Calculated properties

ZnCuP2O7 [#5], N_O center (site 1 of 4), site fraction 1/28 | BEEF-vdW | total spin moment m_s of the cell 5 μ_B | max. atomic spin moment m_s 0.673 μ_B
KAgCl3 [C2/c], neutral Ag interstitial, 30-atom cell | HSE06 (remark: doubtful) | total spin moment m_s of the cell 1 μ_B
TaMo3Se6Te2 [P3m1], Bi substituting for Se (site 1 of 6), 1 in 18 | HSEsol (remark: doubtful: the run may have ended in a false, metastable or unconverged electronic or spin state) | total spin moment m_s of the cell 0.922 μ_B | max. atomic spin moment m_s 0.128 μ_B
MnTl2SiSe4 [#121], neutral Tl_Si center, 32 atoms per supercell | r2SCAN+rVV10 (remark: not the ground state) | total spin moment m_s of the cell 19 μ_B | max. atomic spin moment m_s 4.373 μ_B
NaC [#71], Mg_Na center, site fraction 1/16 | WC (remark: doubtful) | total spin moment m_s of the cell 0.067 μ_B | max. atomic spin moment m_s 0.006 μ_B
Ba4Zr3O10 [I4/mmm], P substituting for O (site 3 of 4), 1 in 20 | HSE06 (remark: doubtful) | total spin moment m_s of the cell 1 μ_B | max. atomic spin moment m_s 0.621 μ_B
Zn5HgS6 [#156], Cl_S center (site 5 of 6), site fraction 1/24 | HSE06 (remark: doubtful) | total spin moment m_s of the cell 0.000 μ_B | max. atomic spin moment m_s 0.000 μ_B
BiAt [#12], Pb_Bi center (5-fold site), site fraction 1/12 | MS0 (remark: doubtful) | total spin moment m_s of the cell 0.472 μ_B | max. atomic spin moment m_s 0.086 μ_B
InCu2O4 [#88], neutral In_Cu center, 28 atoms per supercell | HSE06 | total spin moment m_s of the cell 3.999 μ_B | max. atomic spin moment m_s 0.656 μ_B
SnInI3 [#63], S_I center (site 2 of 2), site fraction 1/18 | LDA | total spin moment m_s of the cell 1 μ_B | max. atomic spin moment m_s 0.397 μ_B
MnRbI3 [#2], Br_I center (4-fold site), site fraction 1/18 | PBEsol | total spin moment m_s of the cell 0.000 μ_B | max. atomic spin moment m_s 4.195 μ_B
Sn2SrTe3 [#26], Bi_Sn center (6-fold site), site fraction 1/8 | N12 (remark: doubtful: the moment doesn't fit the electron count, so bands are partly filled on this k-mesh) | total spin moment m_s of the cell 0.666 μ_B | max. atomic spin moment m_s 0.105 μ_B